Computed values

Compound, Space group, Functional, Net moment [μB per atom], lab value
Co, "Fm-3m, #225", GGA-PBE, 1.7, "saturation moment per atom 1.7 μB (fcc, approximate value)"